DFT results

At the LAK + Landauer transport level, Zn impurity at the bcc W Σ9 (114)[1-10] symmetric tilt GB (substituting for W, 2.35 solute atoms per nm²) (remark: the same calculation in r2SCAN missed its lab check on pure metals' clean boundaries; may not be converged) shows an excess specific resistance relative to the clean boundary of -0.020 fΩ m², a resistance-area product of 1.52 fΩ m², a mean reflection coefficient for electrons of 53.8 % and a Landauer conductance per unit area of 0.3537 ×10¹⁵ S/m². According to PBEsol + Landauer transport, Zn in fcc Ir (at the Σ3 (112)[1-10] STGB) (substituting for Ir, 2.76 solute atoms per nm²) (remark: the same calculation in r2SCAN missed its lab check on pure metals' clean boundaries; may not be converged) has an excess specific resistance relative to the clean boundary of 0.208 fΩ m², a resistance-area product of 0.771 fΩ m², a mean reflection coefficient for electrons of 60.8 % and a Landauer conductance per unit area of 0.7888 ×10¹⁵ S/m². According to r²SCAN + Landauer transport, Sn impurity at the fcc Rh Σ9 (221)[1-10] symmetric tilt GB (substituting for Rh, 4.62 solute atoms per nm²) (remark: this method missed its lab check on pure metals' clean boundaries; may not be converged) has an excess specific resistance relative to the clean boundary of 0.227 fΩ m², a resistance-area product of 0.631 fΩ m², a mean reflection coefficient for electrons of 58.8 % and a Landauer conductance per unit area of 0.9317 ×10¹⁵ S/m². According to PBEsol + Landauer transport, Cl substituting for Al at the Σ5 (310)[001] symmetric tilt grain boundary in θ-CuAl2 (1.1 solute atoms per nm²) (remark: the same calculation in r2SCAN missed its lab check on pure metals' clean boundaries; may include another fault beside the boundary; may not be converged) has an excess specific resistance relative to the clean boundary of 0.191 fΩ m², a resistance-area product of 0.639 fΩ m², a mean reflection coefficient for electrons of 37.9 % and a Landauer conductance per unit area of 0.5938 ×10¹⁵ S/m². At the LAK + Landauer transport level, Mg at the Σ27 (115)[1-10] symmetric tilt grain boundary in fcc Cu (substituting for Cu, 3.01 solute atoms per nm²) (remark: the same calculation in r2SCAN missed its lab check on pure metals' clean boundaries; may depend on the cell's size; may not be converged) shows an excess specific resistance relative to the clean boundary of 0.028 fΩ m², a resistance-area product of 0.152 fΩ m², a mean reflection coefficient for electrons of 14.6 % and a Landauer conductance per unit area of 0.9622 ×10¹⁵ S/m². According to PBEsol + Landauer transport, Al solute at the bcc Mo Σ17(530)[001] STGB (substituting for Mo, 1.15 solute atoms per nm²) (remark: the same calculation in r2SCAN missed its lab check on pure metals' clean boundaries; may not be converged) has an excess specific resistance relative to the clean boundary of 0.109 fΩ m², a resistance-area product of 0.920 fΩ m², a mean reflection coefficient for electrons of 53.2 % and a Landauer conductance per unit area of 0.5787 ×10¹⁵ S/m². At the LAK + Landauer transport level, L1₂ Al₃Sc Σ11 (113)[1-10] symmetric tilt grain boundary with Ti replacing Sc (0.9 solute atoms per nm²) (remark: the same calculation in r2SCAN missed its lab check on pure metals' clean boundaries; may not be converged) shows an excess specific resistance relative to the clean boundary of -0.030 fΩ m², a resistance-area product of 1.75 fΩ m², a mean reflection coefficient for electrons of 49.9 % and a Landauer conductance per unit area of 0.2859 ×10¹⁵ S/m². According to LDA + Landauer transport, Mn on the Ni site at the (011) twin boundary in MnP-type NiSi (3.01 solute atoms per nm²) (remark: the same calculation in r2SCAN missed its lab check on pure metals' clean boundaries; the functionals differ widely on the added resistance; what a magnetic solute adds depends strongly on the functional; the functionals differ on the solute's moment; may not be converged; its magnetic state is unsure) has an excess specific resistance relative to the clean boundary of 0.65 fΩ m², a resistance-area product of 2.41 fΩ m², a mean reflection coefficient for electrons of 58.0 % and a Landauer conductance per unit area of 0.2403 ×10¹⁵ S/m². According to PBEsol + Landauer transport, copper occupying ruthenium sites at a Σ7 (321)/[-111] symmetrical tilt boundary in RuAl with the CsCl structure (1.0 solute atoms per nm²) (remark: the same calculation in r2SCAN missed its lab check on pure metals' clean boundaries; may not be converged) has an excess specific resistance relative to the clean boundary of -0.13 fΩ m², a resistance-area product of 0.940 fΩ m², a mean reflection coefficient for electrons of 56.2 % and a Landauer conductance per unit area of 0.5982 ×10¹⁵ S/m². According to PBEsol + Landauer transport, P substituting for Ti at the (101) twin boundary in C54 TiSi2 (2.49 solute atoms per nm², with a the shortest axis and c the longest) (remark: the same calculation in r2SCAN missed its lab check on pure metals' clean boundaries; the solute changed the boundary's structure; may not be converged) has an excess specific resistance relative to the clean boundary of 0.174 fΩ m², a resistance-area product of 1.14 fΩ m², a mean reflection coefficient for electrons of 42.4 % and a Landauer conductance per unit area of 0.3705 ×10¹⁵ S/m². According to LAK + Landauer transport, Zn at the Σ5 (310)[001] symmetric tilt grain boundary in fcc Al (substituting for Al, 0.99 solute atoms per nm²) (remark: the same calculation in r2SCAN missed its lab check on pure metals' clean boundaries; may not be converged) has an excess specific resistance relative to the clean boundary of 0.009 fΩ m², a resistance-area product of 0.359 fΩ m², a mean reflection coefficient for electrons of 33.6 % and a Landauer conductance per unit area of 0.9355 ×10¹⁵ S/m².